DFT results

Q: What does r²SCAN+rVV10 give for Zr substituting for Ti in MoSi2-type Ti2Pd [I4/mmm] (1 in 18)?
A: The D(E) averaged from about 0.4 eV below to about 0.4 eV above EF is 0.687 states/eV per atom.